mBEEF run on SiF4 (space group C2/c) (remark: doubtful) finished: m_h* (harmonic average over directions) = 7.507 m0